Computed values

| Compound | Case | Method | Remark | log10 k for the surface reaction of the adsorbed reactant (k in s⁻¹, 100 °C) | log10 k for the surface reaction of the adsorbed reactant (k in s⁻¹, 200 °C) | log10 k for the surface reaction of the adsorbed reactant (k in s⁻¹, 300 °C) | log10 k for the surface reaction of the adsorbed reactant (k in s⁻¹, 400 °C) |
|---|---|---|---|---|---|---|---|
| α-cristobalite SiO₂(101) with a single-silanol density of 4.9 nm⁻² | reaction B-O-H* + Sn(NMe2)4 → B-O-Sn(NMe2)3* + HNMe2 (next cycle's ligand exchange; following O-H* + BCl3 → O-BCl2* + HCl and then O-BCl2* + H2O → O-BCl(OH)* + HCl and then O-BCl(OH)* + H2O → O-B(OH)2* + HCl; the grafted B is bonded to one O of the surface), periodic cell with a 1.63 nm² cross section | transition-state theory on r²SCAN+rVV10 | this method missed its lab check on barriers; a lower path may exist; the products lie above the transition state | 8.1 | 8.9 | 9.5 | 9.9 |